Computed values

## GaAlNAs (space group P2221), +2% biaxial strain in the (010) plane
OFR2 results
remark: doubtful: the average over energy may be far from the value at the Fermi level itself, and can even change the other way
DOS near EF (about ±0.2 eV): 0.157 states/eV per atom

## Sr2PdCu (space group R3m)
DFT-PBEsol results
remark: without LO-TO splitting
maximum zone-center phonon frequency (no LO-TO splitting): 201 1/cm